{"compound": "B3Mn5", "space_group": "I4/mcm, no. 140", "method": "DFT (r2SCAN)", "formation energy [eV per atom]": -0.3}
{"compound": "Cs2FeNiO4", "space_group": "P2_1/c, no. 14", "method": "r2SCAN+U", "density [g/cm³]": 5.08, "energy above competing phases [meV/atom]": 39}
{"compound": "IrO3Ru", "space_group": "Pm, no. 6", "method": "DFT (r2SCAN)", "formation energy [eV per atom]": -0.9}
{"compound": "Al4Fe5(301) surface", "space_group": "I4/mmm, no. 139", "method": "DFT (r2SCAN)", "work function [eV]": 4.6}